Simulation summary

crystal  symmetry  case  theory  result
Ti2Nb6O11  C2/m  -  r²SCAN+U  largest atomic moment 0.64 μB; magnetisation 0.00 T; lead of parallel spins over the best other order -91.4 meV per magnetic atom
Nb2Mn  I4/mcm  -  r²SCAN  formation energy 0.1 eV/atom
ScCo2Ge  Fm-3m  j: 0.3, double counting: fixed, bands: pbesol, kelvin: 600  PBEsol+DMFT at 600 K with J = 0.3 eV and a fixed double counting  magnetic ions' share of the states at the poorer edge of the gap by DMFT, taken as 0 if there is no gap or a wide band sets it 0.00 %
CuWO3  R-3c  -  r²SCAN  density 9.21 g/cm³; energy above competing phases 266 meV/atom; cohesive energy 5.66 eV/atom; states at Fermi level 0.30 per eV per atom
NbO(PO4)  P-1  -  r²SCAN  density 3.68 g/cm³; energy above competing phases 40 meV/atom; cohesive energy 6.07 eV/atom
SrLaGe3  I-42d  -  r²SCAN  magnetic moment 0.0 μB/atom
Sc2Ta2N  C2/m  -  r²SCAN  density 9.27 g/cm³; energy above competing phases 38 meV/atom; cohesive energy 6.60 eV/atom; states at Fermi level 0.79 per eV per atom
ZnZrTe3  P2_1/m  -  r²SCAN+rVV10  formation energy -0.8 eV/atom
Sc3Sn4B  P-1  -  r²SCAN  volume 22 Å³/atom
LaMoN3  R-3  -  r²SCAN  density 6.63 g/cm³; energy above competing phases 187 meV/atom; cohesive energy 5.70 eV/atom
LaVF7  C2/c  -  r²SCAN+U+rVV10  calculated least direct gap 1.53 eV
HfFe(111)  Cmcm  -  r²SCAN  work function 4.1 eV